First-principles data

Q: What does r2SCAN give for NaLi2Rh3O6 [R-3]?
A: The hole conductivity effective mass (directional harmonic mean) is 2.467 m_e.

Task: estimate the PBEsol result for Co2NiSn [P4/mmm].
Answer: compression modulus 196 GPa

Task: estimate the r2SCAN-L result for PdCo6 [C2/m].
Answer: density of electronic states g(E) within roughly 0.2 eV on either side of the Fermi level 0.905 states/eV per atom, spin polarization around the Fermi energy -71.00 % and maximum site-projected spin moment 1.747 Bohr magnetons

Task: estimate the PBEsol result for KRbCd2Ir2Cl12 [C2] (+2% uniaxial strain along [100], other dimensions held).
Answer: strain energy per atom 0.365 meV atom⁻¹ and uniaxial tensile stress (negative in compression) 0.388 GPa

Task: estimate the PBEsol result for A15 Ta.
Answer: compression modulus 206 GPa
Experiment gives Ta (Im-3m) a bulk modulus of 196.3 GPa.

Q: What does SevenNet-0 (machine-learned potential) give for ThNF [R-3m]?
A: The atomic volume is 15.8 Å³/atom.

Task: estimate the LDA (VWN) result for VTe2 [R3m].
Answer: mean Fermi speed 2.138 10⁵ m/s

Q: What does PBEsol give for Cd4HgO5 [I4/m]?
A: The atomic volume is 13.3 Å³/atom.